## Cs2MgFe(CN)6 (space group Fm-3m)
DFT (r2SCAN) results
frequency of the most intense Raman mode: 234 cm⁻¹
area percentage of the strongest Raman peak: 38
Raman efficiency of the strongest peak: 260 ×10⁻⁹ per cm per sr
total Raman scattering efficiency S: 690 ×10⁻⁹ per cm per sr
orientationally averaged clamped-ion permittivity: 2.85

## scheelite LuNbO4
DFT (r2SCAN) results
frequency of the most intense Raman mode: 799 cm⁻¹
area percentage of the strongest Raman peak: 35
Raman efficiency of the strongest peak: 520 ×10⁻⁹ per cm per sr
total Raman scattering efficiency S: 1500 ×10⁻⁹ per cm per sr
orientationally averaged clamped-ion permittivity: 4.59

## BeCN2 (space group I-42d)
DFT (r2SCAN) results
frequency of the most intense Raman mode: 1384 cm⁻¹
area percentage of the strongest Raman peak: 52
Raman efficiency of the strongest peak: 270 ×10⁻⁹ per cm per sr
total Raman scattering efficiency S: 520 ×10⁻⁹ per cm per sr
orientationally averaged clamped-ion permittivity: 3.51

## Zn4OS3 (space group P-43m)
DFT (r2SCAN) results
frequency of the most intense Raman mode: 226 cm⁻¹
area percentage of the strongest Raman peak: 76
Raman efficiency of the strongest peak: 180 ×10⁻⁹ per cm per sr
total Raman scattering efficiency S: 240 ×10⁻⁹ per cm per sr
orientationally averaged clamped-ion permittivity: 5.38

## K2CaZr(C2O4)4·8H2O (space group I-4)
r2SCAN+rVV10 and r2SCAN results
frequency of the most intense Raman mode: 3380 cm⁻¹
area percentage of the strongest Raman peak: 13
Raman efficiency of the strongest peak: 45 ×10⁻⁹ per cm per sr
total Raman scattering efficiency S: 340 ×10⁻⁹ per cm per sr
orientationally averaged clamped-ion permittivity: 2.40

## CoAl3O6 (space group R3)
r2SCAN+U and r2SCAN results
frequency of the most intense Raman mode: 688 cm⁻¹
area percentage of the strongest Raman peak: 19
Raman efficiency of the strongest peak: 130 ×10⁻⁹ per cm per sr
total Raman scattering efficiency S: 690 ×10⁻⁹ per cm per sr
orientationally averaged clamped-ion permittivity: 4.02

## KLiN2H4S2O6 (space group P2_1)
DFT (r2SCAN) results
frequency of the most intense Raman mode: 3305 cm⁻¹
area percentage of the strongest Raman peak: 15
Raman efficiency of the strongest peak: 37 ×10⁻⁹ per cm per sr
total Raman scattering efficiency S: 240 ×10⁻⁹ per cm per sr
orientationally averaged clamped-ion permittivity: 2.25

## Ca2Pt3O8 (space group R-3m)
DFT (r2SCAN) results
frequency of the most intense Raman mode: 623 cm⁻¹
area percentage of the strongest Raman peak: 35
Raman efficiency of the strongest peak: 490 ×10⁻⁹ per cm per sr
total Raman scattering efficiency S: 1400 ×10⁻⁹ per cm per sr
orientationally averaged clamped-ion permittivity: 5.20